{"formula": "Lu3AsSe3", "sg": "R3m", "xc": "PET-OMat-S (machine-learned potential)", "remark": "without LO-TO splitting", "top zone-centre optical mode [cm-1]": 190}